Computed values

| formula | symmetry | system | theory | remark | result |
|---|---|---|---|---|---|
| LaPdAgSn2 | No. 129 | neutral Sn vacancy (4-fold site), 30-atom supercell | r2SCAN | - | avg. 1NN radial relaxation around the defect (+ outward, − inward) -0.043 Å; largest displacement magnitude among host-lattice atoms 0.081 Å |
| CoNi6Cu | No. 123 | neutral Co on the Ni site (next to 4 Co and 8 Ni), relative to the pure elements, supercell of 32 atoms | PBEsol | - | E_form -0.02 eV |
| MgFe4Sn6 | No. 121 | (100) surface plane, slab thickness = 9.8 Å | optB88-vdW | doubtful: it includes the strain energy of another functional's geometry | surface energy per unit area 0.98 J m⁻² |
| Ti4CoZn3 | No. 123 | (110) surface plane, slab thickness = 10.7 Å | SOGGA | - | electronic density of states near the Fermi level (within about 0.2 eV) 0.891 states/eV per atom; spin polarization near EF 3.24 %; highest spin magnetic moment among all atomic sites 0.863 Bohr magnetons |